DFT results

Compound, Symmetry, System, Functional, Remark, Result, experiment
Sc3VRu4, P4/mmm, "Zr substituting for Sc (14-fold site), 1 in 12", GGA-PBEsol, doubtful, density of states within about 0.4 eV of the Fermi energy 0.592 states/eV per atom, -
CoNiCu3, I4mm, -, LDA, -, magnetization M 0.00 Bohr magnetons per atom, -
Na2LiRhH6, #225, -, MACE-MPA-0 (machine-learned potential), -, "longitudinal sound speed in the polycrystalline material 5.461 km s⁻¹; speed of sound (shear waves, polycrystal) 3.239 km s⁻¹; θD^el 501.2 K", -
VRh8, -, "(100)-oriented film, ~8 Å thick ({110} of the parent cubic lattice), outermost Rh replaced by Ir", HSE, -, computed energy band gap 0.00 eV, -
Hf2Pt3S7Se3, #8, "isolated sheet, 2L", HSEsol+SOC, doubtful, E_vac − E_CBM 4.58 eV, -
MgZn2N2, #164, "(10-11) slab, 5.1 Å slab", PBEsol+D3, doubtful: it includes the strain energy of another functional's geometry, specific surface energy 1.66 J m⁻², -
ZrMo2SiC4, P3m1, "(11-20) surface, 6.8 Å film", AM05, doubtful: it includes the strain energy of another functional's geometry, specific surface energy 2.21 J m⁻², -
CsRbNbVN4, #216, -, GGA-PBEsol, doubtful: the cell and its end members may not have kept one structure, ΔH_mix relative to CsRbV2N4 (F-43m) and CsRbNb2N4 (F-43m) 6.414 meV per atom, -
BaSiF6 (barium fluorosilicate), #166, "(11-20) slab, 10.8 Å slab", GGA-PBEsol, -, specific surface energy 0.26 J m⁻², -
HfRuSb, #216, -, SOGGA, -, density of states within about 0.4 eV of the Fermi energy 1.021 states/eV per atom, -
B3PAsSb, #8, -, HISS+SOC, -, computed energy band gap 1.54 eV, -
YFe2GeP, I4mm, "(100) surface, 7.7 Å film", HSE, doubtful: it includes the strain energy of another functional's geometry, specific surface energy 0.68 J m⁻², -
N2SI2, #14, -, rev-vdW-DF2, -, electron effective mass m* 2.12 m0, -
TiSi4C5, #8, "Al-on-Si substitution (AlSi) (site 4 of 4), 1 in every 12 substituted", r²SCAN, -, substitution energy E_sub 1.59 eV, -
ordered Mg0.2Zn0.8O, #71, -, r²SCAN, -, computed largest eigenvalue gap in the neighborhood of the Fermi level 2.000 eV; computed gap between the highest occupied and lowest unoccupied levels 2.000 eV, "Mg0.2Zn0.8O (alloy, wurtzite, P63mc): optical gap 3.75 eV (film, 300 K, nominal composition, Mg fraction 0.1725 by EDX, Tauc plot of absorption)"
PdSiGe2P2, P1, -, PET-MAD-S 1.6 (machine-learned potential), -, bulk modulus B 95 GPa, -
TiNbCo2Cu, #26, -, SOGGA, -, computed energy band gap 0.00 eV, -
Hf2Ta3Si4, #14, "(010) slab, 10.2 Å slab", r²SCAN, -, average distance from each atom to its closest neighbor 2.560 Å; film thickness (nucleus to nucleus) 9.038 Å; shortest nearest-neighbor distance 2.405 Å, -
Sc3Pd12Sb, #123, "neutral antisite Pd on the Sc sublattice (PdSc) (site 2 of 2), 32 atoms per supercell", GGA-PBEsol, -, density of states within about 0.4 eV of the Fermi energy 0.681 states/eV per atom, -
HfZrTaS6, #8, "isolated sheet, 2L", r²SCAN+D3(BJ), -, cleavage energy Ecl 0.39 J m⁻², -
Mg2YAg, #216, "(110) slab, 5.0 Å slab", GGA-PBEsol, -, density of states within about 0.2 eV of the Fermi energy 0.872 states/eV per atom, -
BaN3Cl, #11, -, HSE06+BSE, -, electron–hole binding energy of the lowest direct excitonic state 2.536 eV; power reflection coefficient at 589 nm 10.02 %; index of refraction at 589 nm 1.927, -
Ta5Si3, Fmmm, "Pt substituting for Ta (site 1 of 3), 1 in 20", HSE, -, substitution energy E_sub 0.75 eV, -
LiCl (lithium chloride), #136, "(100) slab, 13.1 Å slab", r²SCAN, -, IP 7.88 eV, -
PtPd12Bi3, #123, "neutral missing Pd atom (VPd) (site 3 of 5), 32-atom supercell, referenced to the pure elements", r²SCAN, -, energy of formation 0.62 eV, -
MgIn2SeSTe2, #1, -, GGA-PBEsol, doubtful, εs 11.2, -
Sr2Ag3In6, #189, "(10-10) slab, 21.9 Å slab", r²SCAN, -, specific surface energy 0.71 J m⁻², -
Mn2FeSn, #216, "(110) slab, 6.3 Å slab", r²SCAN+rVV10, -, E_vac − EF 4.28 eV, -
layered perovskite Sr2VO4, -, "(001) slab, 12.6 Å slab", rev-vdW-DF2, doubtful: it includes the strain energy of another functional's geometry, specific surface energy 0.81 J m⁻², -
ordered Fe6GaSi0.5Ge0.5, #139, -, MACE-MPA-0 (machine-learned potential), -, bulk modulus B 182 GPa, -
ordered Sn0.25Ge0.75S0.5Se0.5, #160, "(11-20) slab, 9.8 Å slab", LDA, -, E_vac − E_CBM 4.17 eV, -
YbRu2Si2, #139, "neutral missing Ru atom (VRu), 25 atoms per supercell", revTPSS, doubtful, density of states within about 0.4 eV of the Fermi energy 0.458 states/eV per atom, -